Computed values

When MgHg$_{2}$O$_{3}$ (space group #36) is calculated with PBE+D3(BJ) (remark: doubtful: it includes the strain energy of another functional's geometry), the ΔH$_{f}$ is -0.98 eV/atom. When CrMoC$_{2}$ (space group #166) (biaxially strained by -1% in the (0001) plane) is calculated with rSCAN, the electronic density of states near the Fermi level (within about 0.2 eV) is 0.443 states/eV per atom, the average Fermi velocity is 3.699 10⁵ m/s, the spin polarization near E$_{F}$ is 27.94 %, the max. atomic spin moment m$_{s}$ is 2.320 Bohr magnetons, the strain energy is 3.173 meV per atom and the mean in-plane stress σ$_{∥}$ (positive = tensile) is -5.216 GPa.